DFT results

At the r²SCAN level, Cr migration by the vacancy mechanism in ScAl [Pm-3m] (on Al's site, paired with a vacancy of Al) shows a Q_Bader(Cr), lowest-energy state of -0.86 e, a Cr magnetic moment in the lowest-energy configuration of 3.47 μB, a relaxation volume Ω_rel of the lowest-energy state of -1.8 Å^3, a d_min(Cr-Sc) in the lowest-energy configuration of 2.91 Å and a d_min(Cr-Al) in the lowest-energy configuration of 3.32 Å.
According to r²SCAN, interstitial chromium (Cr_i) diffusion in W2N [I41/amd] has a Q_Bader(Cr), lowest-energy state of 0.30 e, a Cr magnetic moment in the lowest-energy configuration of 0 μB, a relaxation volume Ω_rel of the lowest-energy state of 18.1 Å^3, a d_min(Cr-N) in the lowest-energy configuration of 2.08 Å and a d_min(Cr-W) in the lowest-energy configuration of 2.20 Å.
At the r²SCAN level, chromium diffusion via vacancies in MoN [Pnma] (substituting for Mo, with an Mo vacancy partner, cell setting b < c < a) shows a Q_Bader(Cr), lowest-energy state of 1.52 e, a Cr magnetic moment in the lowest-energy configuration of 2.39 μB, a relaxation volume Ω_rel of the lowest-energy state of -7.4 Å^3 and a d_min(Cr-N) in the lowest-energy configuration of 2.10 Å.
At the r²SCAN level, chromium substituting for iridium in IrSi [Pnma] shows a QTAIM atomic charge q(Cr) of 0.83 e, a μ(Cr) of 2.79 μB, a trace of the relaxation volume tensor of 0.1 Å^3, a shortest chromium-silicon distance of 2.47 Å and a shortest chromium-iridium distance of 2.76 Å.